{"compound": "h-BN", "system": "boron antisite on the nitrogen site, at the measured lattice, charge -1, spin 1/2, about C3v symmetry, nucleus: B with 3 B at 1.57 Å, part of the defect and with the most spin", "method": "DD-PBE0 on HSE06 geometries", "isotropic ¹¹B hyperfine coupling a [MHz]": 25.2, "axial ¹¹B hyperfine coupling b (A∥ = a + 2b) [MHz]": 24.5, "quadrupole coupling eQVzz/h of ¹¹B [MHz]": 4.52, "net spin on the atom (in its Voronoi cell) [electrons]": 0.438}